First-principles data

With DFT-r2SCAN, we obtain for bismuth-doped Hf0.5Zr0.5O2 in the polar Pca2_1 phase, Bi on 12.5% of cation sites with compensating V_O on 3.12% of O sites (zero stress, single Hf14Zr14Bi4O62 SQS, lowest-energy unconstrained switching path found, 32 f.u. reversed) (remark: not checked against measurements) a switching barrier Eb of 25.7 meV per formula unit.